Calculated properties

With r2SCAN molecular dynamics, we obtain for the recoil ejection of H from the surface of H-Ge(110) with one Ge-H bond on each topmost Ge atom (1.36 nm² slab at 0 K, outermost H with 1 bond to substrate Ge, launched at 3.397 eV along the outward normal, single run) an elevation of H relative to its starting height at an elapsed time of 2.21 fs of 0.53 Å, an elevation of H relative to its starting height at an elapsed time of 4.99 fs of 1.05 Å, an elevation of H relative to its starting height at an elapsed time of 8.91 fs of 1.55 Å and an elevation of H relative to its starting height at an elapsed time of 14.12 fs of 2.01 Å.
Calculations on the recoil ejection of H from the surface of Si(110), with one H on each top Si atom, then modified (added HCl: 0.8 per nm²) (kick along the outward normal to the H atom, which has 1 H-Si bond to the surface and is outermost, 1.25 nm² cell at 0 K, one trajectory after a recoil of 3.875 eV) with r2SCAN molecular dynamics yield an elevation of H relative to its starting height at an elapsed time of 2.08 fs of 0.53 Å, an elevation of H relative to its starting height at an elapsed time of 4.75 fs of 1.05 Å, an elevation of H relative to its starting height at an elapsed time of 8.68 fs of 1.56 Å and an elevation of H relative to its starting height at an elapsed time of 14.18 fs of 2.05 Å.